Calculated properties

compound & symmetry & system & observed & functional & remark & result \\
\hline
Al$_{2}$CoFe & P4/mmm & - & - & LDA+SOC & - & magnetization M 0.1 μB per atom \\
CO$_{2}$ & P4$_{2}$/mnm & at p = 2 GPa & CO2 (solid, Pa-3) at ambient pressure: density 1530 kg/m³ (194 K) & r2SCAN+rVV10 & - & unit cell dimension c 4.506 Å; ρ$_{calc}$ 2.040 g/cm^3; average nearest-neighbour interatomic distance 1.159 Å; min. C–1NN distance 1.159 Å; longest C–neighbour distance in the first coordination sphere 1.159 Å \\
Al$_{3}$PtTi$_{2}$ & R$\bar{3}$m & - & - & PBEsol+SOC & - & formation energy per atom -0.7 eV atom⁻¹ \\
OsFeNi4 & Pmmm & - & - & MACE-MPA-0 (machine-learned potential) & - & cell volume per atom 12 A^3/atom \\
TaGe$_{2}$ & Fddd & - & TaGe2 (CrSi2 type, P6222): density 11.392 g/cm³ (X-ray density) & r2SCAN & - & ρ$_{calc}$ 9.989 g/cm^3; average nearest-neighbour interatomic distance 2.652 Å; length of lattice vector a 5.226 Å; cell parameter along the b axis 9.772 Å; unit cell dimension c 16.99 Å; average Ge-site bond length (15 nearest neighbors) 3.148 Å \\
RhLa$_{3}$Te$_{2}$ & I4/mmm & - & - & HSE06 & - & elastic constant C$_{33}$ 121.1 GPa; elastic constant C$_{44}$ 22.86 GPa; ν$_{H}$ 0.285; speed of sound (longitudinal, polycrystalline) 3.667 km/s; transverse wave speed c$_{T}$ in a polycrystalline solid 2.012 km/s; Debye temperature derived from elastic moduli 210.4 K \\
Sn$_{2}$MoS$_{4}$Se$_{2}$ & C2/m & (001) biaxial strain, ε = +2% & - & r2SCAN+rVV10 & - & cell volume per atom 23 A^3/atom \\
CoIrLaCa & Amm2 & - & - & PET-OMat-S (machine-learned potential) & without LO-TO splitting & maximum zone-center phonon frequency (no LO-TO splitting) 285 1/cm \\
ZrFeH & Pmma & - & - & r2SCAN & - & electronic density of states near the Fermi level (within about 0.2 eV) 0.420 states/eV per atom; spin polarization near the Fermi level 12.37 %; highest spin magnetic moment among all atomic sites 1.627 μ_B; orbital contribution to the magnetic moment of the most magnetic element 0.035 μ_B \\
FeB-type ZrGe & - & - & - & SOGGA & - & cell volume per atom 18 A^3/atom \\
InCu$_{2}$BS$_{4}$ & I$\bar{4}$ & - & - & HSE06 & - & theoretical minimum direct band gap 2.483 eV \\
α-V$_{2}$Mg$_{2}$O$_{7}$ & - & [010] axis strained by -3%, remaining dimensions unchanged & - & r2SCANh & - & theoretical minimum direct band gap 4.575 eV; strain energy per atom 6.315 meV per atom; uniaxial stress (tension positive) -5.879 GPa \\
CoMn$_{2}$Ge & P4/mmm & (001) biaxial strain, ε = +3% & - & PBEsol & - & length of lattice vector a 3.683 Å; unit cell dimension c 3.506 Å; ρ$_{calc}$ 8.430 g/cm^3; average nearest-neighbour interatomic distance 2.542 Å; min. Co–1NN distance 2.542 Å; longest Co–neighbour distance in the first coordination sphere 2.604 Å \\
Ni$_{3}$CoMgO$_{8}$ & R$\bar{3}$m & (11$\bar{2}$0) biaxial strain, ε = +1.5% & - & HISS & - & theoretical bandgap 0.0 eV \\
Be$_{2}$Si$_{2}$BiAs$_{3}$ & C2 & - & - & PBEsol & - & formation energy per atom 0.0 eV atom⁻¹ \\
C$_{16}$H$_{8}$N$_{2}$ & P$\bar{1}$ & - & - & PET-OMat-S+D3(BJ) (machine-learned potential) & - & lowest ω$_{opt}$(Γ) (< 0 if imaginary) 47.76 1/cm \\